Computed values

At the r2SCAN meta-GGA level, Ca2Zn3Pb6 (Cmcm) shows a formation energy from the elements of -0.2 eV per atom.
At the r2SCAN meta-GGA level, FeNiSi (Pnma) shows a formation energy from the elements of -0.4 eV per atom.
According to r2SCAN meta-GGA, ZrMnAl (Amm2) has a formation energy from the elements of -0.4 eV per atom.
According to r2SCAN meta-GGA, CoGe2 (I4/mcm) has a formation energy from the elements of 0.1 eV per atom.
At the r2SCAN+rVV10 level, NaAgMnTe2 (P3m1) shows a formation energy from the elements of -0.6 eV per atom.
According to r2SCAN meta-GGA, Sr3P14 (P2_1/c) has a formation energy from the elements of -0.6 eV per atom.
At the r2SCAN meta-GGA level, Ca6N3HBr2 (P-3m1) shows a formation energy from the elements of -1.4 eV per atom.
At the r2SCAN meta-GGA level, Ca6N3I2F (P-3m1) shows a formation energy from the elements of -1.7 eV per atom.